Simulation summary

Calculations on Nb$_{4}$C$_{3}$Si MAX phase (-3% uniaxial strain parallel to [0001]) with r²SCAN yield a lattice constant a of 3.224 Å, a lattice constant c of 22.09 Å, a density of 7.277 g/cm³, a mean distance to the nearest neighbour of 2.266 Å, a shortest distance from C to its first shell of neighbours of 2.196 Å and a longest distance from C to its first shell of neighbours of 2.265 Å.
With MACE-MPA-0 (machine-learned potential), we obtain for tetragonal Pb$_{2}$ZrTaO$_{6}$ (P4/mmm, tetragonal) (remark: without LO-TO splitting) a highest zone-center phonon of 600 cm-1.
With PET-OMat-S (machine-learned potential), we obtain for trigonal ordered ZnS$_{0.5}$Se$_{0.5}$ (P3m1, trigonal) (P3m1 chemical order, 25% hetero-pairs) an energy relative to the P3m1 order with 38% unlike pairs of -0.183 meV/atom.
With PW91, we obtain for tetragonal CoPtSi$_{4}$ (I4$_{1}$/amd, tetragonal) (remark: doubtful: it includes the strain energy of another functional's geometry) a formation energy of -0.4 eV/atom.